Computed values

Task: estimate the r2SCAN+rVV10 result for the reaction Ta(NtBu)(NMe2)3 → Ta(NtBu)(NMe2)2* + NMe2* (Ta(NtBu)(NMe2)3 = (tert-butylimido)tris(dimethylamido)tantalum) on Mo(110) (clean surface) (A = 1.12 nm² per cell).
Answer: Bader charge of the reacting Mo atom at the transition state 0.38 e, Bader charge of the reacting Ta atom at the transition state 1.77 e and Bader charge of the reacting N atom at the transition state -1.16 e